Calculated properties

Task: estimate the PBEsol result for the (112̄0) surface plane of TaSi₂C₃ (P3m1) (4.7 Å thick film).
Answer: work function Φ 4.62 eV